With TM, we obtain for Fe$_{9}$PdPt$_{2}$ in P4/mmm (uniaxial ε_[001] = -1.5%, ε$_{⊥}$ = 0) a mean density of states in a window of roughly ±0.4 eV centred on E$_{F}$ of 1.028 states/eV per atom, a spin polarisation of the electronic states near the Fermi level of -50.68 % and a highest spin magnetic moment among all atomic sites of 2.688 Bohr magnetons.

Calculations on HfS$_{8}$TiVZr in P2/m with r2SCAN+rVV10 yield a mean density of states in a window of roughly ±0.4 eV centred on E$_{F}$ of 0.241 states/eV per atom, a spin polarisation of the electronic states near the Fermi level of 71.39 % and a highest spin magnetic moment among all atomic sites of 1.261 Bohr magnetons.

Calculations on Mo$_{3}$SSe$_{7}$Ti in Pm with vdW-DF2 yield a mean density of states in a window of roughly ±0.4 eV centred on E$_{F}$ of 0.444 states/eV per atom.

Calculations on Pd$_{3}$Zn$_{8}$ in C2/m with GGA-PBEsol yield a mean density of states in a window of roughly ±0.4 eV centred on E$_{F}$ of 0.258 states/eV per atom.

Calculations on lanthanum chromate(V) in I4₁/a (spin polarization neglected) with GGA-PBEsol yield a mean density of states in a window of roughly ±0.4 eV centred on E$_{F}$ of 0.756 states/eV per atom and a total energy with respect to the ferromagnetically initialized calculation of 171.4 meV per Cr atom.

Calculations on CuAu-I-type MnPt ((100) in-plane biaxial strain of +1%) with r²SCAN (remark: doubtful: the run may have ended in a false, metastable or unconverged electronic or spin state) yield a mean density of states in a window of roughly ±0.4 eV centred on E$_{F}$ of 0.343 states/eV per atom.

Calculations on WMnFeGa in P4222 (at 5 GPa) with LAK yield a mean density of states in a window of roughly ±0.4 eV centred on E$_{F}$ of 0.298 states/eV per atom.

Calculations on Mn5B2 in C2/c with HSE12s (remark: doubtful: the result may owe much to the strain of another method's geometry) yield a mean density of states in a window of roughly ±0.4 eV centred on E$_{F}$ of 0.332 states/eV per atom, a spin polarisation of the electronic states near the Fermi level of -31.33 % and a highest spin magnetic moment among all atomic sites of 3.416 Bohr magnetons.

Calculations on IrSiU in Pnma ((001) in-plane biaxial strain of +0.5%) with r²SCAN yield a mean density of states in a window of roughly ±0.4 eV centred on E$_{F}$ of 0.993 states/eV per atom, a spin polarisation of the electronic states near the Fermi level of 32.35 % and a highest spin magnetic moment among all atomic sites of 1.854 Bohr magnetons.

Calculations on HfMo$_{2}$O$_{8}$V in C222 with GGA-PBEsol (remark: not the ground state; doubtful: the cell isn't fully relaxed) yield a mean density of states in a window of roughly ±0.4 eV centred on E$_{F}$ of 0.873 states/eV per atom, a spin polarisation of the electronic states near the Fermi level of 15.65 % and a highest spin magnetic moment among all atomic sites of 1.028 Bohr magnetons.

Calculations on CPb$_{5}$Si$_{10}$ in P3m1 with optB88-vdW yield a mean density of states in a window of roughly ±0.4 eV centred on E$_{F}$ of 0.267 states/eV per atom.

With GGA-PBEsol, we obtain for Mg2Cu3Si-type Co$_{3}$GeMn$_{2}$ (-1.5% (11$\bar{2}$0) biaxial strain, out-of-plane dimension fixed) a mean density of states in a window of roughly ±0.4 eV centred on E$_{F}$ of 1.205 states/eV per atom, a spin polarisation of the electronic states near the Fermi level of -28.47 %, a highest spin magnetic moment among all atomic sites of 3.235 Bohr magnetons, a strain energy of 6.113 meV atom⁻¹ and a mean in-plane stress (negative in compression) of -6.242 GPa.

Calculations on HfRuGe in Pnma (-0.5% biaxial strain in the (100) plane) with optB88-vdW yield a mean density of states in a window of roughly ±0.4 eV centred on E$_{F}$ of 0.445 states/eV per atom.

Calculations on MoRe$_{3}$S$_{4}$Te$_{4}$ in R3m with GGA-PBEsol yield a mean density of states in a window of roughly ±0.4 eV centred on E$_{F}$ of 0.302 states/eV per atom.

Calculations on Hf$_{2}$N$_{7}$Ti$_{3}$W$_{2}$ in R3m with r2SCAN+rVV10 yield a mean density of states in a window of roughly ±0.4 eV centred on E$_{F}$ of 0.423 states/eV per atom.

Calculations on NiPd in Cmcm (ferromagnetic (100) planes stacked antiferromagnetically) with mBEEF yield a mean density of states in a window of roughly ±0.4 eV centred on E$_{F}$ of 1.287 states/eV per atom and a highest spin magnetic moment among all atomic sites of 1.025 Bohr magnetons.

With LDA (VWN), we obtain for MoPt12 in Im-3 a mean density of states in a window of roughly ±0.4 eV centred on E$_{F}$ of 1.130 states/eV per atom.

Calculations on CuO in Cmce with LDA yield a mean density of states in a window of roughly ±0.4 eV centred on E$_{F}$ of 0.728 states/eV per atom.

With r²SCAN, we obtain for Ba3FeSn2O9 in P-3m1 a mean density of states in a window of roughly ±0.4 eV centred on E$_{F}$ of 0.111 states/eV per atom, a spin polarisation of the electronic states near the Fermi level of 83.73 % and a highest spin magnetic moment among all atomic sites of 3.519 Bohr magnetons.

With r2SCAN+rVV10, we obtain for SSe$_{3}$V$_{2}$ in Pmn2$_{1}$ (+3% (001) biaxial strain, out-of-plane dimension fixed) (remark: doubtful: the average over energy may be far from the value at the Fermi level itself, and can even change the other way) a mean density of states in a window of roughly ±0.4 eV centred on E$_{F}$ of 0.517 states/eV per atom.

With r2SCAN+rVV10, we obtain for PdPt$_{3}$Se$_{8}$ in R$\bar{3}$m a mean density of states in a window of roughly ±0.4 eV centred on E$_{F}$ of 0.136 states/eV per atom.

With rev-vdW-DF2, we obtain for S$_{5}$Te$_{3}$V$_{3}$Zr in P3m1 (remark: doubtful) a mean density of states in a window of roughly ±0.4 eV centred on E$_{F}$ of 0.690 states/eV per atom, a spin polarisation of the electronic states near the Fermi level of -8.40 % and a highest spin magnetic moment among all atomic sites of 0.698 Bohr magnetons.

With HISS, we obtain for NbRu$_{2}$Ta$_{3}$ in P$\bar{1}$ (remark: doubtful: the cells may differ in a second way, such as a distortion that only some of them made, so their differences needn't come from the stated change) a mean density of states in a window of roughly ±0.4 eV centred on E$_{F}$ of 0.487 states/eV per atom.

Calculations on B$_{4}$Co$_{3}$Fe$_{4}$Pd in Amm2 (+5.4% shear, axes [100] and [010]) with BEEF-vdW yield a mean density of states in a window of roughly ±0.4 eV centred on E$_{F}$ of 0.842 states/eV per atom, a spin polarisation of the electronic states near the Fermi level of -37.03 % and a highest spin magnetic moment among all atomic sites of 1.990 Bohr magnetons.

With GGA-PBEsol, we obtain for CrNbSi$_{6}$Ta$_{4}$ in P2/m a mean density of states in a window of roughly ±0.4 eV centred on E$_{F}$ of 0.630 states/eV per atom, a spin polarisation of the electronic states near the Fermi level of 0.23 %, a G$_{Hill}$ of 49.74 GPa, a Young's modulus (Voigt–Reuss–Hill average) of 134.2 GPa, a highest spin magnetic moment among all atomic sites of 1.845 Bohr magnetons and a Poisson's ratio (Hill) of 0.349.

Calculations on Al$_{2}$In$_{4}$N$_{3}$Sb$_{3}$ in P3m1 (1 GPa) with r2SCAN+rVV10 yield a mean density of states in a window of roughly ±0.4 eV centred on E$_{F}$ of 0.330 states/eV per atom.

Calculations on Mn₂CAs₂O₂ in C2/m with mTASK yield a mean density of states in a window of roughly ±0.4 eV centred on E$_{F}$ of 0.214 states/eV per atom and a highest spin magnetic moment among all atomic sites of 4.504 Bohr magnetons.

Calculations on FePdZr$_{2}$ in P4/mmm (parallel spin alignment) with WC yield a mean density of states in a window of roughly ±0.4 eV centred on E$_{F}$ of 0.880 states/eV per atom, a spin polarisation of the electronic states near the Fermi level of 11.10 % and a highest spin magnetic moment among all atomic sites of 1.294 Bohr magnetons.

With r²SCAN, we obtain for Zr4Fe7Ge6 in Im-3m a mean density of states in a window of roughly ±0.4 eV centred on E$_{F}$ of 0.919 states/eV per atom, a spin polarisation of the electronic states near the Fermi level of -29.53 % and a highest spin magnetic moment among all atomic sites of 2.139 Bohr magnetons.

Calculations on MgMnCu4Cd2 in P4/mmm with GGA-PBEsol yield a mean density of states in a window of roughly ±0.4 eV centred on E$_{F}$ of 0.376 states/eV per atom and a highest spin magnetic moment among all atomic sites of 3.627 Bohr magnetons.

With LAK, we obtain for Co$_{3}$NiSi$_{6}$Ta$_{2}$ in R3m (12 GPa) a mean density of states in a window of roughly ±0.4 eV centred on E$_{F}$ of 0.306 states/eV per atom.

Calculations on CuInSbSe4 in Imma (on the lattice of CuInSbS4) with GGA-PBEsol yield a mean density of states in a window of roughly ±0.4 eV centred on E$_{F}$ of 0.260 states/eV per atom.